We ran r2SCAN+rVV10 on the band of the umbrella of CH3 bonded to O (2 modes per cell) at the reacting site after the step O-H* + SiPh(OMe)3 → O-SiPh(OMe)2* + MeOH on SiO2(101) (α-cristobalite, 4.9 single silanols/nm²) (slab model with a cell area of 1.6 nm²) (remark: not checked against measurements; the product may have lower forms) and found that its IR intensity per cell with the field normal to the surface is 0.5 km/mol.

We ran optB88-vdW//rev-vdW-DF2 on the reaction CH2CHCH2* → CH2CHCH* + H* on Rh(111) (remark: the same calculation in rev-vdW-DF2 missed its lab check) and found that its activation barrier relative to the adsorbed reactant is 0.66 eV.

When a vacancy on Ga's site in alpha-Ga2O3 (R-3c) (charge -3, no free-carrier scattering, 1e20 defects/cm³, averaged over directions) is calculated with r2SCAN + T-matrix and Boltzmann transport (remark: this method missed its lab check on dopants that give free carriers; the defect's scattering is probably a little low; the change in the bonds probably reaches beyond the atoms calculated; a lower structure may have been missed; this charge state may not be the stable one), the κ_lat(200 K) is 20.0 W/m-K, the κ_lat(400 K) is 10.0 W/m-K and the κ_lat(600 K) is 6.83 W/m-K.

We ran r²SCAN on an O atom (bonded to 3 In and 1 Zn at 2.15 to 2.34 Å) in amorphous oxide with a metal composition of In:Ga:Zn = 5:1:6 (no defects, quench #1) (remark: such values missed their lab check; a learned potential made the glass) and found that its ¹⁷O quadrupole coupling constant (C_Q) is -2.10 MHz and its EFG asymmetry parameter η is 0.68.

We ran CCSD(T)//ωB97X-D3(BJ) on gaseous TiF2 (name: titanium difluoride) (remark: not checked against measurements; spin-contaminated) and found that its EA_v is 1.06 eV.

We ran r2SCAN on HSE06 geometries on As on Hf's site in monoclinic HfO2 (P21/c) (charge 0, spin 1/2, about C1 symmetry, nucleus: O with 1 As at 1.80 Å and 2 Hf at 2.16 to 2.21 Å, 1.8 Å from the atom with the most spin) (remark: this charge is never the stable one; in a test radical the isotropic part was over 25% off the all-electron value) and found that its ¹⁷O isotropic hyperfine coupling constant is -47.4 MHz and its ¹⁷O dipolar hyperfine coupling T (A∥ = a_iso + 2T) is -16.2 MHz.

We ran B2GP-PLYP-D3(BJ)//ωB97X-D3(BJ) on gaseous Cu(OMe)2 (name: dimethoxocopper) (remark: not checked against measurements) and found that its vertical ionisation energy (VIE) is 8.38 eV.

When gaseous Htfac⁻ (doublet, anion of: trifluoroacetylacetone (enol)) is calculated with ωB97X-D3(BJ), the total Hirshfeld charge of the CH3 moiety is -0.05 e, the q_Hirshfeld of the O atom not bonded to H is -0.37 e, the lowest spin population on an individual fluorine atom from Hirshfeld analysis is 0.01, the highest fluorine atomic spin population (Hirshfeld) is 0.03, the lowest Hirshfeld spin population on one C atom that bears no H is 0.07 and the highest Hirshfeld spin population on one C atom that bears no H is 0.35.

When a C atom (bonded to 3 H and N; one of 3 alike) of intact adsorbed NMe3 on Ir(111) with a quarter monolayer of O adsorbed at fcc hollows in a (2×2) pattern (areal coverage of 0.98 per square nanometer) is calculated with r2SCAN+rVV10, the shortest C–H bond is 1.09 Å, the length of the longest carbon–hydrogen bond is 1.10 Å, the length of the C–N bond is 1.49 Å and the vertical position with respect to the top non-H surface atom prior to adsorption is 1.8 Å.

When Cl on S's site beside a vacancy of S in the same plane in free-standing monolayer 2H-WS2 is calculated with r2SCAN+rVV10 (remark: a lower bound, as the guest's own compounds aren't counted; not checked against measurements), the formation energy of the neutral defect under W-rich conditions, with μ_Cl referenced to Cl2 gas is 1.50 eV and the formation energy of the neutral defect under S-rich conditions, with μ_Cl referenced to Cl2 gas is 4.05 eV.

When orthorhombic nickel monosilicide (NiSi) (Pnma, #62) (0.2 at.% Si-rich) is calculated with PBEsol + transition-state theory with r2SCAN vibrations (remark: the same calculation in r2SCAN missed its lab check on diffusion in compounds; a lower path may exist), the activation energy for net-transport (not tracer) diffusion of Si along the a axis at 300 °C is 2.14 eV, the log₁₀(Da / cm² s⁻¹) for net Si transport at 100 °C (non-tracer) is -34.0, the log₁₀(Da / cm² s⁻¹) for net Si transport at 300 °C (non-tracer) is -23.7 and the log₁₀(Da / cm² s⁻¹) for net Si transport at 400 °C (non-tracer) is -20.9.

We ran r2SCAN+rVV10 on the etch step *MoBr2 + *Br → MoBr3(g) (the Mo is an adatom, and takes Br from the terrace) on Mo(110) with 3.6×10¹⁴ Br/cm² on its terrace (in-plane supercell area: 1.12 nm2) (remark: other bonds change too) and found that its ΔZPE‡ is -0.01 eV.

When a slab model of the monoclinic Hf0.5Zr0.5O2 (111) surface (P21/c, free-standing, 8 cation layers) (alternating Hf and Zr planes, bare surfaces) is calculated with LDA on r2SCAN+rVV10 geometries (remark: not checked against measurements), the surface formation energy (mean of both faces) is 1.58 J m-2, the energy above the bulk monoclinic (P21/c) polymorph is 302.3 meV per cation and the absolute vacuum-level difference between the two surfaces is 0.02 eV.

When an O atom (neighbours Ga at 1.84 Å (which has 4 O), In at 2.05 Å (4 O), In at 2.20 Å (6 O)) in amorphous InGaZnO4 (cooled at 270 K/ps) (defect-free, quenched sample 2, 1 eV broadening, energy scale calibrated to ZnO's measured peak) is calculated with LAK with a full core hole on r2SCAN geometries (remark: such values missed their lab check; a learned potential made the glass), the rising-edge energy at 0.25 Mb in the O K-edge absorption spectrum is 531.82 eV, the normalized first moment of the O K-edge XAS spectrum over 528–548 eV is 538.31 eV, the O K-edge XAS peak position (1st of 3 peaks) is 534.5 eV, the E_peak (O K-edge XAS, 2nd of 3 peaks) is 538.3 eV and the photon energy at the 3rd of 3 O K-edge absorption maxima is 545.9 eV.

When the gas-phase dissociative ionization e⁻ + C2F3Br → CF2CBr + F⁺ + 2 e⁻ (parent molecule: bromotrifluoroethylene) is calculated with B2GP-PLYP-D3(BJ)//ωB97X-D3(BJ) (remark: this method's mean absolute error is over its lab check's limit), the 0 K thermochemical limit for the reaction is 22.31 eV.

We ran HSE on free-standing puckered SnSe ML with Sn at one Se site (remark: one charge is never the lowest in HSE06 (negative U); such values missed their lab check) and found that its transition level ε(+1/0) measured from the VBM is 0.34 eV, its transition level ε(+1/0) measured down from the CBM is 1.26 eV and its (+1/0) transition level referenced to vacuum is -4.44 eV.

When an O atom (bonded to 1 In, 1 Ga and 1 Zn at 1.83 to 2.18 Å) in amorphous oxide with a metal composition of In:Ga:Zn = 4:2:3 (no defects, quench #3) is calculated with r²SCAN (remark: such values missed their lab check; a learned potential made the glass), the ¹⁷O quadrupole coupling constant (C_Q) is 3.46 MHz and the EFG asymmetry parameter η is 0.29.

When the elementary step AlHF* + * → AlF* + H* on Al3Ti(110) with Al termination is calculated with harmonic transition-state theory on RPBE//rev-vdW-DF2, the log10(k1/s⁻¹), forward step, T = 200 °C is 10.2, the log10(k1/s⁻¹), forward step, T = 300 °C is 10.8, the log10(k1/s⁻¹), forward step, T = 400 °C is 11.3 and the 300 °C reverse rate constant per site at unit coverages, log10(k/s⁻¹) is 11.5.

We ran r2SCAN+rVV10 on the HCl adsorption complex on clean Nb(110) (coverage 0.81 per nm², reacted: split into Cl (on Nb) and H (on Nb), 1 Cl-H bond opened) (remark: this method missed its lab check; other products may be lower) and found that its reactive adsorption energy E_ads vs. gas-phase adsorbate (more negative = stronger binding) is -3.89 eV.

We ran LAK on r2SCAN geometries on a Zn atom (bonded to 3 O; to 4 O without the defect; 3.50 Å from the defect) at an O vacancy holding one H (charge -1; as H on metal; the missing O was bonded to 2 In and 1 Zn; nearest metals Ga at 1.1 Å, Zn at 1.8 Å, Zn at 2.0 Å, In at 3.3 Å and Zn at 3.4 Å) in amorphous oxide with a metal composition of In:Ga:Zn = 3:1:1 (remark: such values missed their lab check; a learned potential made the glass; it may ionize in a larger cell; metals trap two of the electrons, and in HSE06 such forms are almost never as stable as charge +1) and found that its ⁶⁷Zn quadrupole coupling C_Q (eQV_zz/h) is 50.0 MHz.

When the reaction Ru(Me-amd)2(CO)2* + H* → Ru(Me-amd)(CO)2* + HMe-amd* on Ru(0001) precovered with 5.0 H per nm² (1.59 nm² cell, HMe-amd: N,N'-dimethylacetamidine, Me-amd: N,N'-dimethylacetamidinate) is calculated with harmonic transition-state theory on RPBE//rev-vdW-DF2 (remark: the saddle has no imaginary mode on a rigid slab; the search may have missed a lower arrangement of the layer; the barrier may be too low, as DFT didn't follow the whole path; DFT didn't follow the whole path; may be too fast, as any rise to the separated fragments isn't counted), the log10 of the forward rate constant in site⁻¹ s⁻¹ at 200 °C and unit coverages is 7.8, the log10 of the forward rate constant in site⁻¹ s⁻¹ at 300 °C and unit coverages is 8.8 and the log10 of the forward rate constant in site⁻¹ s⁻¹ at 400 °C and unit coverages is 9.5.

When a non-defective Si–O linkage near the a-SiO2/a-InGaZnO4 heterointerface (model 2) (0.8 Å into the amorphous SiO2 from interface 2, total charge 0, reaction: Si-O + H2 → Si-H + H-O) is calculated with HSE (remark: one path at one site in one model; an end point may not be fully relaxed; more than one step, with one saddle converged; not checked against measurements), the ETS relative to neutral site + H2(g) is 1.83 eV.

We ran HSE on the point defect C_i in 1T-hafnium disulfide (remark: a lower state may be missing; a charge may not be stable; this method missed its lab check) and found that its transition level ε(0/-1) measured from the VBM is 0.93 eV, its transition level ε(0/-1) measured down from the CBM is 0.90 eV, its transition level ε(-1/-2) measured from the VBM is 1.09 eV and its transition level ε(-1/-2) measured down from the CBM is 0.74 eV.

We ran CCSD(T)//ωB97X-D3(BJ) on the gas-phase dissociative electron attachment e⁻ + SiH2Me → SiH2⁻ + CH3 (remark: not checked against measurements) and found that its 0 K thermochemical limit for the reaction is 1.65 eV.

When one H2O molecule in hydrogenated amorphous silicon carbon nitride (SiCN:H) with 21 at.% H (model composition Si46N32C26H28) (bottleneck in one amorphous cell, ringed by 9 Si, 4 C and 5 N atoms, centred 1.42 Å from the closest atom of the unperturbed matrix, shortest contact d(H–H) = 1.71 Å) is calculated with r2SCAN+rVV10 (remark: not checked against measurements; the glass is a bond-switching model; for the intact gas, which may also react with the glass), the gas permeation barrier, taken as the maximum insertion energy along the easiest path through the glass with respect to the free gas is 1.28 eV, the migration energy Em (deepest site to the peak of the lowest-barrier path across the glass) is 2.00 eV and the zero-point vibrational energy correction to the permeation barrier height is 0.11 eV.

When Heusler Ni2HfAl (Fm-3m) is calculated with RPBE + Boltzmann transport with electron-phonon scattering (remark: the same calculation in r2SCAN missed its lab check), the intrinsic (phonon-limited) resistivity ρ at 295 K is 36.2 μΩ·cm and the EMFP at 295 K (ρλ product / phonon-limited resistivity) is 2.67 nm.

We ran LAK + Boltzmann transport with a constant relaxation time on cubic nickel cobalt sulfide (NiCo2S4) (Fd-3m, #227) (r2SCAN-relaxed structure) (remark: the same calculation in r2SCAN missed its lab check on Hall coefficients for a constant mean free path) and found that its ordinary RH at 295 K (low-field limit, negative if electron-like) is -1.94 ×10⁻¹⁰ m³/C.

We ran r²SCAN on charge-compensated Gd-doped tetragonal Hf0.25Zr0.75O2 (P42/nmc) with Gd on 12.5% of cation sites and vacancies on 3.12% of O sites (0 GPa, Zr21Hf7Gd4O62 quasirandom supercell, single configuration) (remark: not checked against measurements; the tetragonal cell is distorted, and is tetragonal only on average) and found that its ⟨ε∞⟩ is 4.86.

When a random distribution of interstitial hydrogen in cubic copper (Cu) (Fm-3m, #225) (N_defects/N_sites = 5.8/100) is calculated with r2SCAN on PBEsol geometries, the approx. Cu share of PDOS(EF) is 100 % and the approx. H share of PDOS(EF) is 0.0 %.

When a Mo atom (in ClMoO2; bonded to 2 O and Cl, and to Ge of the surface) of the adsorbed product of the step Ge-H* + MoO2Cl2 → Ge-MoO2Cl* + HCl on H-terminated Ge(100)-(2×1) (one H per dimer atom) (areal coverage of 0.78 per square nanometer) is calculated with PBEsol ΔSCF on r2SCAN+rVV10 geometries (remark: not checked against measurements; the product may have lower forms; less sure, as electrons probably drifted into a level that the hole pulls down; less sure for a transition metal in a compound), the Mo 3d5/2 core-electron binding energy shift (ΔCEBE) from Mo attached to 2 O and 2 Cl in an isolated MoO2Cl2 molecule is -4.29 eV.

We ran LC-ωPBE-D3(BJ)/SMD//B3LYP-D4 on the aqueous cleavage of the Si-O bond of Si(OH)2(O⁻)-OSiH3 (a cluster model of SiO2 in an alkali) by HF (1 M etchant, 3 more waters treated explicitly, associative channel) (remark: this method missed its lab check) and found that its Δ‡G at 25 °C (greatest increase from the reactants or any preceding local minimum) is 48.4 kJ mol⁻¹ and its log10(k_Eyring/s⁻¹) per bond at 25 °C with 1 mol/L etchant is 4.3.

We ran r2SCAN+rVV10 on WCl5 on β-Si3N4(0001) with 6.0 F and 6.0 NH per nm² (not dissociated, surface concentration 0.67E14 cm-2) (remark: not checked against measurements) and found that its adsorption energy (negative if bound) is -0.67 eV.